At the DLPNO-CCSD(T)/CBS//B3LYP-D4 plus ωB97M-V/SMD solvation level, Ga–As bond cleavage in Ga(OH)2(H2O)-AsH2 (a cluster model of GaAs) by HF in aqueous solution (with 1 additional explicit H₂O, etchant 1 mol/L, path beginning with the incoming ligand binding to the metal) (remark: this method missed its lab check; includes the metal's uptake of water; the metal may hold too few waters) shows a Gibbs energy of the reactant complex relative to the separated reactants (25 °C) of 7.0 kJ/mol, a Gibbs energy of the first transition state relative to the separated reactants (Ga-F forms and 2 H transfers, 25 °C) of 43.9 kJ/mol, a Gibbs energy of the first intermediate relative to the separated reactants (with the bond whole and a new group other than water on the metal, 25 °C) of -16.8 kJ/mol, a Gibbs energy of the second transition state relative to the separated reactants (3 H transfers, 25 °C) of 65.3 kJ/mol, a Gibbs energy of the second intermediate relative to the separated reactants (with the bond whole and a new group other than water on the metal, 25 °C) of 16.6 kJ/mol and a Gibbs energy of the product complex relative to the separated reactants (25 °C) of 0.0 kJ/mol.

At the LC-ωPBE-D3(BJ)/SMD//B3LYP-D4 level, Si–O bond cleavage in Si(OH)3-OSn(OH)3 (tin silicate cluster model) by H3PO4 in aqueous solution (extra explicit waters: 3, etchant: 1 M, mechanism: associative) (remark: this method missed its lab check; includes the metal's uptake of water; the metal may hold too few waters; forms with a further bridge, which can be much lower, were left out) shows a Gibbs energy of the reactant complex relative to the separated reactants (25 °C) of -46.5 kJ/mol, a Gibbs energy of the first intermediate relative to the separated reactants (adduct, 25 °C) of -18.4 kJ/mol and a Gibbs energy of the third intermediate relative to the separated reactants (adduct, 25 °C) of -5.5 kJ/mol.